DFT results

## cadmium metagermanate (space group C2/c)
r2SCAN results
G-modulus: 40.5 GPa
Young's modulus of elasticity: 108 GPa
Poisson ratio: 0.33
crystallographic density D_x: 5.94 g/cm3
bulk modulus: 102 GPa
A_U: 0.55
measured: density = 5.7 g/cm³ (diopside type, direct density measurement)

## Co₄InO₈ (space group C2/m)
r2SCAN+U results
bulk modulus B: 139 GPa

## CoP3O9 (space group P212121)
r2SCAN+U results
net spin moment: 0.00 μB/atom

## Bi2B8O15 (space group P-1)
r2SCAN results
electron effective mass at 11° from the a axis: 1.0 m0
electron effective mass at 11° from the normal to the ac plane: 4.0 m0

## Zr₄InAlC₂ (space group P6̄m2)
r2SCAN results
CIELAB lightness L*: 74
redness (a*): 1
CIELAB b*: 0.00
chroma C*: 1

## SrMnZrN₃ (space group P2₁/m)
r2SCAN results
V/N: 15.4 Å^3/atom

## C₁₈H₈S₆ (space group P2₁/c)
r2SCAN+rVV10 results
average electron effective mass: 4.30 m0

## ZrNb3S6 (space group P6322)
r2SCAN results
zirconium 4d occupation number per atom: 2.9
niobium 4d occupation number per atom: 4.2
sulfur 3p occupation number per atom: 4.5
centre of gravity of the occupied S 3p states with respect to the Fermi energy: -4.78 eV